Simulation summary

Task: estimate the PBEsol on HSE06 geometries result for the (N(Si)–B(Si)) defect complex in Si (charge -1, spin 1/2, about C3v symmetry, nucleus: Si with 1 B at 2.01 Å and 3 Si at 2.36 to 2.38 Å, 2.01 Å from the atom with the most spin, mean of 3 alike) (remark: sensitive to the k-mesh).
Answer: spin-up minus spin-down electron count in the atom's Voronoi cell 0.015 electrons